Simulation summary

Q: What does B2GP-PLYP-D3(BJ)//ωB97X-D3(BJ) give for electron-impact cracking of SiH(SiH3)2 gas to Si(SiH3)2⁺ + H + 2e⁻ (remark: not checked against measurements)?
A: The 0 K thermochemical limit for the reaction is 10.79 eV.

Q: What does PBE0-D3(BJ)//ωB97X-D3(BJ) give for the electron-induced loss of a singly charged oxygen cation from gas-phase Mo(O)HCl leaving neutral MoHCl and 2 free electrons (remark: not checked against measurements)?
A: The 0 K thermochemical limit for the reaction is 20.23 eV.